Simulation summary

We ran hybrid DFT (HSE06) on indium replacing silicon (In_Si) in C3Mo4Si (Pmm2) (on 1 of 4 sublattice sites) and found that its density of states within about 0.4 eV of the Fermi energy is 0.280 states/eV per atom.
When the (001) face of sodium molybdenum fluoride (NaMoF6) (Fm-3m) (8.4 Å thin film) is calculated with DFT (r2SCAN), the largest on-site spin moment is 0.584 μ_B.